First-principles data

crystal & symmetry & theory & remark & highest-frequency Γ mode without LO–TO splitting [cm-1] \\
\hline
Na2CuZrO4 & C2/m & r²SCAN+U & without LO-TO splitting & 609 \\